First-principles data

LAK on r²SCAN geometries run on indium gallium oxide (amorphous, 1 In per 5 Ga), Ga atom (bonded to 4 O; 3.69 Å from the defect) at an O vacancy (charge 0; the missing O was bonded to 3 Ga; nearest metals Ga at 1.5 Å, Ga at 1.6 Å, Ga at 2.3 Å, In at 3.5 Å and Ga at 3.7 Å) (remark: such values missed their lab check; a learned potential made the glass) finished: ⁷¹Ga quadrupolar coupling constant C_Q = -16.3 MHz